DFT results

ZrCo4Zn8 [I4/mmm] by DFT (r2SCAN) => colour CIELAB (L*) 77, colour CIELAB (a*) 3, colour CIELAB (b*) 1, colour CIELAB (C*) 4
VPd6Cd [P4/mmm] by DFT (r2SCAN) => nearest neighbours (Pd–Pd) 2.70 Å, nearest neighbours (V–Pd) 2.70 Å, nearest neighbours (Pd–Cd) 2.77 Å
Li$_3$USn$_2$S$_6$ (lithium uranium tin sulfide) [C2/m] by DFT (r2SCAN) => electron effective mass 9.00 m_e
Y$_5$Hf$_3$N$_8$ (yttrium hafnium nitride) [R$\bar{3}$m] by DFT (r2SCAN) => states at the Fermi level per eV per atom of its element (Y 4d) 0.31, states at the Fermi level per eV per atom of its element (Hf 5d) 0.35, states at the Fermi level per eV per atom of its element (N 2p) 0.070
TlCa$_2$PuBr$_8$ (thallium calcium plutonium bromide) [P2/m] by r2SCAN+U => energy above hull 51 meV/atom, density 4.51 g/cm³
Ni-Ru-Ir compound Ni$_2$Ru$_2$Ir$_5$ [P$\bar{1}$] by DFT (r2SCAN) => electrons per atom (filled shells, Ni 3d) 8.8, band centre from the Fermi level (filled shells, Ni 3d) -2.09 eV, electrons per atom (filled shells, Ru 4d) 7.2, band centre from the Fermi level (filled shells, Ru 4d) -3.32 eV, electrons per atom (filled shells, Ir 5d) 7.8, band centre from the Fermi level (filled shells, Ir 5d) -3.96 eV
X1-Tm$_2$SiO$_5$ by DFT (r2SCAN) => mean Bader charge (Tm) 2.24 e, mean Bader charge (Si) 3.31 e, mean Bader charge (O) -1.56 e
W$_2$OF$_8$ [P1] by r2SCAN+U+rVV10 => bulk over shear modulus 1.69, longitudinal sound speed 2.80 km/s, transverse sound speed 1.61 km/s, mean sound speed 1.79 km/s, Debye temperature 225 K, minimum lattice thermal conductivity 0.60 W/(m K)